Crystal, Space group, Case, Method, Remark, Result
Ba3PtO4, I4/mmm, "neutral Ba vacancy (4-fold site), 32-atom cell", HSEsol, -, theoretical widest gap near the Fermi level 2.148 eV; theoretical gap between filled and empty levels 0.314 eV; net spin moment of the cell 2 μB; largest spin moment on one atom 0.532 μB
Ca₃Bi₂Sb (calcium bismuth antimonide), P6₃/mcm, "Ca-site Ti, doped with 16.7% titanium", LDA+SOC, "doubtful: the moment doesn't fit the electron count, so bands are partly filled on this k-mesh", "net spin moment of the cell 0.515 μB; largest spin moment on one atom 0.395 μB; largest orbital moment on one atom, in size 0.013 μB"
MgZr5Zn4, P4/mmm, -, r2SCAN meta-GGA, -, volume 19.0 Å³ per atom
ordered Cd₀.₂Hg₀.₈Se₀.₈Te₀.₂(100) surface, I4̄m2, 8.8 Å slab, SCAN+rVV10, -, electron affinity 4.71 eV
TiCl₂ (titanium(II) chloride), -, freestanding sheet, HSE06 hybrid DFT, -, electron affinity 3.01 eV
Ga4P3Sb, Cm, "(010) surface, 4.0 Å film", r2SCAN meta-GGA, -, electron affinity 3.62 eV
ThZrTiO6, Cm, -, SevenNet-0 (machine-learned potential), -, volume 14.2 Å³ per atom
Fe₂AlGe (iron aluminum germanide), P4/mmm, -, MS-B86bl, -, density of states within about 0.4 eV of the Fermi level 0.838 states/eV per atom; largest spin moment on one atom 0.003 μB
ordered ScZr₀.₇₅Ti₀.₂₅Co₂, Pm3̄m, -, r2SCAN meta-GGA, doubtful, bulk modulus 122 GPa
Rb₃NiO₂ (rubidium nickel oxide), P4₂/mnm, "(100) slab, 9.3 Å slab", r2SCAN meta-GGA, -, theoretical band gap 0.00 eV
CaSn₂P₂ (calcium tin phosphide), R3̄m, -, rev-vdW-DF2, doubtful, refractive index at 589 nm 4.769
Tl₂PtCl₅Br(100) surface, I4mm, 13.8 Å slab, HISS, -, theoretical smallest direct gap 3.437 eV
Ta₂VO₆ (tantalum vanadium oxide), P3̄1m, "(112̄0) slab, 10.3 Å slab", GGA-PBEsol, -, work function 4.36 eV
La-Y-Bi compound LaYBi, P4/nmm, "(100) slab, 11.5 Å slab", BEEF-vdW, doubtful: it includes the strain energy of another functional's geometry, surface energy 0.93 J/m²
Mn-Rh-Co compound Mn₄RhCo₃, I4/mmm, "(100) slab, 4.0 Å slab", PBEsol+DMFT, -, largest lasting moment of a d shell in the paramagnet 3.977 μB; largest instantaneous moment of a d shell 4.051 μB
Ca2LaN2, R-3m, "(11-20) surface, 5.5 Å film", HISS, doubtful: it includes the strain energy of another functional's geometry, surface energy 1.17 J/m²
Hf3Ti3Ge2Si, P-62m, "(10-10) surface, 18.1 Å film", r²SCAN+SOC, -, surface energy 2.35 J/m²
TaTi3Pt2Al6, P3m1, -, GGA-PBEsol, -, net magnetic moment 0.03 μB per atom
ordered In₀.₂Al₀.₈P₀.₂Sb₀.₈(100) surface, I4̄, 14.4 Å slab, HSE06 hybrid DFT, -, theoretical smallest direct gap 1.070 eV
SnSbO₂Cl, Cmcm, -, GGA-PBEsol, -, hole mass (harmonic mean over directions) 0.826 m_e; shear modulus (Hill average) 28.88 GPa; Young's modulus (Hill average) 74.83 GPa; highest zone-centre vibration of the computed cell 539.4 cm⁻¹; Poisson's ratio (Hill average) 0.295; longitudinal speed of sound in a polycrystal 4.128 km/s
ScTaO₄ (scandium orthotantalate), Cmmm, -, AM05, -, theoretical band gap 2.49 eV
Mg6IrPd2, P-3m1, "neutral Mg vacancy (next to 3 Ir, 7 Mg and 4 Pd), 36-atom cell", HSE06 hybrid DFT, -, density of states within about 0.4 eV of the Fermi level 0.303 states/eV per atom
Ni-Al compound Ni₅Al, -, "(010)-cut slab, thickness ≈ 11 Å, indexed as {110} in the underlying cubic cell, Pt substituted for the outermost Ni", HSE06 hybrid DFT, -, net magnetic moment 0.47 μB per atom
Ti3CrCN3, R3m, "Sn substituting for Ti (site 1 of 3), 8.33% Sn", HSE06 hybrid DFT, -, net spin moment of the cell 8.969 μB; largest spin moment on one atom 2.435 μB
Sc₂Sb (scandium antimonide), P4/nmm, "(101) slab, 14.7 Å slab", DFT-LDA, doubtful: it includes the strain energy of another functional's geometry, surface energy 1.61 J/m²
Y-In-Bi compound YInBi₂, P4/mmm, -, DFT-LDA, -, density of states within about 0.2 eV of the Fermi level 0.548 states/eV per atom; mean Fermi velocity 6.705 10⁵ m/s
ordered Mg₀.₅Zn₀.₅Te, -, "(110)-cut slab, around 11 Å in thickness", HISS, -, theoretical band gap 3.08 eV
ordered IrPt₃Ge₀.₅Si₃.₅, Pm, "neutral Pt vacancy (site 3 of 6), supercell of 32 atoms", r2SCAN meta-GGA, -, density of states within about 0.4 eV of the Fermi level 0.190 states/eV per atom
Pt2PdSe6, P-31m, -, HSE06+D3(BJ), -, formation energy -0.43 eV per atom
Zn7Al, C2/m, -, r²SCAN+D3(BJ), -, density of states within about 0.4 eV of the Fermi level 0.306 states/eV per atom
Rb₂ZrCl₄Br₂, I4/m, -, PET-MAD-S 1.6+D3(BJ) (machine-learned potential), -, bulk modulus 15 GPa
KInGe2O6, C2/c, "(001) surface, 5.4 Å film", HSE06 hybrid DFT, -, theoretical band gap 2.60 eV